First-principles data

crystal & symmetry & system & theory & remark & result \\
\hline
SrCaAl4O8 & Imm2 & - & DFT (r2SCAN) & - & maximum Pockels coefficient r_max 1.20 pm/V; max. electro-optic FOM (n³r) 5.70 pm/V; maximum n³r/ε with ε along the applied field 0.54 pm/V \\
HgAg2SiSe2S2 & No. 5 & positive charge carriers (holes) & r2SCAN + spin-orbit coupling & The undoped crystal's own electrons and holes change the coefficient by 10 μV/K or more up to 10¹⁸ per cm³ at 600 K and up to 10¹⁹ at 900 K, and the second set's often at heavier doping and lower temperature too. Those values, of which some even have their sign reversed, hang on the gap, and on giving electrons and holes the same relaxation time. r2SCAN usually makes a gap too narrow. HSE06 gives these bands a gap of 1.25 eV & Seebeck coefficient α for a doping density of 1e+18/cm³ at 600 K 616 μV K⁻¹; Seebeck coefficient α for a doping density of 1e+19/cm³ at 600 K 461 μV K⁻¹; Seebeck coefficient α for a doping density of 1e+20/cm³ at 600 K 268 μV K⁻¹; Seebeck coefficient α for a doping density of 1e+21/cm³ at 600 K 114 μV K⁻¹ \\
Ge4SeS3 & P-1 & - & r2SCAN + spin-orbit coupling & The undoped crystal's own electrons and holes change the coefficient by 10 μV/K or more up to 10¹⁸ per cm³ at 900 K, and the second set's often at heavier doping and lower temperature too. Those values hang on the gap, and on giving electrons and holes the same relaxation time. r2SCAN usually makes a gap too narrow. HSE06 gives these bands a gap of 1.60 eV & intrinsic electrical conductivity divided by the relaxation time at 600 K 5e-05 ×10¹⁸ per Ω m s; intrinsic electrical conductivity divided by the relaxation time at 900 K 0.0060 ×10¹⁸ per Ω m s \\
ZnTa2O6 & Pbcn & - & DFT (r2SCAN) & - & convex hull distance ΔE_hull 0.0 meV per atom; E_coh per atom 6.62 eV atom⁻¹; calculated density 8.53 g/cc; SOC-corrected formation energy -2.790 eV atom⁻¹ \\